Simulation summary

compound & case & functional & remark & net spin on the atom (in its Voronoi cell) [electrons] \\
\hline
beta-trisilicon tetranitride & Si–Al defect pair (Si$_\text{N}$–Al$_\text{Si}$), charge +1, spin 1/2, on the N site with 3 Si at a mean 1.73 Å, about C1 symmetry, nucleus: Si with 1 N at 1.92 Å, 2 Si at 2.21 Å and 1 Al at 2.49 Å, part of the defect and with the most spin & DD-PBE0 on HSE06 geometries & this charge is never the stable one & 0.479 \\
alpha-aluminium oxide & substitutional Re on the Al site (Re$_\text{Al}$), charge -1, spin 1/2, about C1 symmetry, nucleus: Re with 6 O at 2.08 to 2.13 Å, part of the defect and with the most spin & DD-PBE0 on HSE06 geometries & - & 0.784 \\